Computed values

When Mg2BeHgZn2Te4S2 [P1] is calculated with DFT (PBEsol), the polycrystalline longitudinal sound velocity is 3.920 km/s, the transverse acoustic velocity v_T in polycrystalline form is 2.015 km/s and the elastic-constant Debye temperature T_D is 226.8 K.